HSE gives the H interstitial near the SiO2/Si(001) interface (model 3) (within amorphous SiO2, 0.5 Å off interface 1, attached to 1 Si in charge state q = +1, to 1 Si in charge state q = -1) (remark: one site in one model; shallow levels aren't counted) a single stable charge state over the full range of E_F in the Si gap of 1 e.